Calculated properties

Formula & Space group & System & Method & Calculated band gap [eV] \\
\hline
Ag$_2$ZnPtS$_4$ & R-3m, No. 166 & - & r2SCAN+rVV10 & 0.00 \\
PN & Pca2$_1$, No. 29 & non-spin-polarized & r2SCAN+rVV10 & 0.84 \\